bare α-Al2O3(0001), surface Al atom (bonded to 3 O, and to C of the adsorbate; 0.4 Å above the adsorbate-free surface's top heavy atom) beside intact adsorbed ZrCp(NMe2)3, coverage 0.73 per nm² by HSE06 ΔSCF on r2SCAN+rVV10 geometries (remark: its lab check passed, but had no case like this; partly dissociated, with a bond stretched by over 18%; its calibration, in a metal, may not carry over; at best metastable, as a reacted form is lower) → BE(Al 2p3/2) relative to E_vac of the surface prior to adsorption (single-line experimental calibration) 78.20 eV
bare NiAl(110) surface, surface Al atom (bonded to 6 Ni and 4 Al, and to Cl of the adsorbate; level with the adsorbate-free surface's top heavy atom; one of 4 alike) beside reacted Cl2 (split into 2 × Cl (on Al and Ni)), coverage 1.08 per nm² by r2SCAN ΔSCF on r2SCAN+rVV10 geometries (remark: its lab check passed, but had no case like this; its calibration, in a metal, may not carry over; other products may be lower) → Al 2p3/2 binding energy (referenced to the Fermi level, calibrated to one measured line) 72.61 eV
clean (111) surface of aluminum, surface Al atom (bonded to 6 Al, and to C of the adsorbate; 0.7 Å above the adsorbate-free surface's top heavy atom) beside reacted GaMe3 (split into C2H6Ga (on Al) and CH3 (on Al)), coverage 0.91 per nm² by RPBE ΔSCF on r2SCAN+rVV10 geometries (remark: its lab check passed, but had no case like this; other products may be lower) → Al 2p3/2 binding energy (referenced to the Fermi level, calibrated to one measured line) 72.59 eV, ΔE_B(Al 2p3/2) relative to the substrate line -0.06 eV
bare RuAl(110) surface, Al atom (bonded to 3 Cl, and to 2 Ru and Al of the surface) of intact adsorbed AlCl3, coverage 1.00 per nm² by PBEsol ΔSCF on r2SCAN+rVV10 geometries (remark: its lab check passed, but had no case like this; its calibration, in a metal, may not carry over; at best metastable, as a reacted form is lower) → Al 2p3/2 binding energy (referenced to the Fermi level, calibrated to one measured line) 73.79 eV
OH-terminated α-quartz SiO2(0001) with 9.7 OH nm⁻² as geminal silanols, Al atom (bonded to 2 C and Cl, and to O of the surface) of intact adsorbed AlMe2Cl, coverage 0.70 per nm² by HSE06 ΔSCF on r2SCAN+rVV10 geometries (remark: its lab check passed, but had no case like this; its calibration, in a metal, may not carry over) → BE(Al 2p3/2) relative to E_vac of the surface prior to adsorption (single-line experimental calibration) 78.85 eV
bare Cu(111), Al atom (bonded to Cl, and to 3 Cu of the surface) of intact adsorbed AlCl, coverage 1.14 per nm² by PBEsol ΔSCF on r2SCAN+rVV10 geometries (remark: its lab check passed, but had no case like this; its calibration, in a metal, may not carry over) → Al 2p3/2 binding energy (referenced to the Fermi level, calibrated to one measured line) 73.33 eV
bare (001) surface of C54-TiSi2, Al atom (in C2H6AlCl; bonded to 2 C and Cl, and to 2 Si and 2 Ti of the surface) of reacted AlMe2Cl (inserted into a surface bond), coverage 0.64 per nm² by r2SCAN ΔSCF on r2SCAN+rVV10 geometries (remark: its lab check passed, but had no case like this; the thin slab distorts; the surface is metastable, as it has a lower form; its calibration, in a metal, may not carry over; other products may be lower) → Al 2p3/2 binding energy (referenced to the Fermi level, calibrated to one measured line) 73.72 eV
bare AlN(10-10) surface, surface Al atom (bonded to 3 N, and to S of the adsorbate; level with the adsorbate-free surface's top heavy atom; Al-N 1.80 to 1.92 Å, Al-adsorbate S 2.54 Å) beside reacted EtSH (split into C2H5S (on Al) and H (on N)), coverage 1.08 per nm² by r2SCAN ΔSCF on r2SCAN+rVV10 geometries (remark: its lab check passed, but had no case like this; its calibration, in a metal, may not carry over; other products may be lower) → BE(Al 2p3/2) relative to E_vac of the surface prior to adsorption (single-line experimental calibration) 77.98 eV
amorphous InGaZnO4 with a surface OH density of 6.9 nm⁻², Al atom (in C3H8AlO2; bonded to 2 O, and to 2 O of the surface) of the adsorbed product of the step O-AlMe(OiPr)* + H2O → O-Al(OH)(OiPr)* + CH4 (earlier: AlMe2(OiPr) monomer binds at O-H and loses Me as CH4), coverage 0.86 per nm² by HSE06 ΔSCF on r2SCAN+rVV10 geometries (remark: its lab check passed, but had no case like this; one small patch, and a learned potential made the glass; the surface is metastable, as it has a lower form; its calibration, in a metal, may not carry over; the product may have lower forms) → BE(Al 2p3/2) relative to E_vac of the surface prior to adsorption (single-line experimental calibration) 78.61 eV
gaseous triisopropylaluminium (Al(iPr)3), Al atom (bonded to 3 C), isolated molecule by PBEsol ΔSCF on r2SCAN+rVV10 geometries (remark: its lab check passed, but lacked some of these elements; its calibration, in a metal, may not carry over) → Al 2p3/2 core ionization energy (vacuum-level reference, calibrated using one measured peak) 78.64 eV
Ru(0001)-p(2×2)-O (θ = 1/4, hcp sites), Al atom (bonded to 2 C, and to O and Ru of the surface) of intact adsorbed AlMe3, coverage 0.99 per nm² by PBEsol ΔSCF on r2SCAN+rVV10 geometries (remark: its lab check passed, but had no case like this; partly dissociated, with a bond stretched by over 18%; its calibration, in a metal, may not carry over; at best metastable, as a reacted form is lower) → Al 2p3/2 binding energy (referenced to the Fermi level, calibrated to one measured line) 73.31 eV